DFT results

- bare W(110), reaction Hf(NMe2)4 → C8H23HfN4* + H* (by C-H scission; Hf(NMe2)4 = tetrakis(dimethylamido)hafnium) at a full inhibitor layer of octylphosphonic acid (bound by OctPO3H2 → PC8H18O3* + ½ H2; 5.4 per nm²), 1.48 nm² cell, gas at 10 Pa: transition-state theory on rev-vdW-DF2//r2SCAN+rVV10 (remark: not checked against measurements; a surface atom is drawn up, over an unknown barrier; from a constrained structure, not a true saddle; its electronic state is in doubt; with estimated vibrations) common logarithm of the forward reaction rate coefficient (per second, from the adsorbed state) at 250 °C -120.3